formula & symmetry & system & method & configurational energy relative to the ordered P-6m2 structure containing 33% unlike pairs [meV/atom] \\
\hline
Ga2SeS & P3m1 & P3m1 order with 0% unlike pairs & PBE+D3(BJ) & -0.430 \\